First-principles data

## CeUO5 [C2/c]
DFT (r2SCAN) results
electron mass parallel to the c-axis: 28 m₀
electron m* (∥ b): 29 m₀